| Formula | Symmetry | System | Method | Remark | Result |
|---|---|---|---|---|---|
| NiAu2Zn3 | P4/mmm | (110) surface, 8.5 Å film | LDA | doubtful | N(E) within ~0.2 eV of E_F 0.400 states/eV per atom |
| Zn₅CuHf₆(001) | #71 | 20.7 Å thick film | HSE06 | - | N(E) within ~0.2 eV of E_F 0.491 states/eV per atom |
| Ga₂Pd₂YBa(112̄0) | #164 | 9.0 Å thick film | HSE06 | - | N(E) within ~0.2 eV of E_F 0.622 states/eV per atom |
| Sc5SiSe4 | I4/m | (100) surface, 8.6 Å film | HSE06 | - | N(E) within ~0.2 eV of E_F 0.388 states/eV per atom |
| Hf6CoPd2 | Amm2 | (010) surface, 6.9 Å film | PBEsol | - | N(E) within ~0.2 eV of E_F 1.052 states/eV per atom |
| Sc2IrCo | Fm-3m | - | HISS | - | N(E) within ~0.2 eV of E_F 0.292 states/eV per atom; spin polarization ratio near the Fermi energy -16.31 %; maximum local spin moment 1.589 μ_B |
| GaNiSc₂ | - | (110) surface slab, ~9 Å thick, indexed on the ordered crystal's axes, outermost Ni replaced by Cu | HISS | - | N(E) within ~0.2 eV of E_F 0.571 states/eV per atom |
| GaZnFe₄(110) | #12 | 3.5 Å thick film | PBEsol | - | N(E) within ~0.2 eV of E_F 1.060 states/eV per atom; spin polarization ratio near the Fermi energy -54.13 % |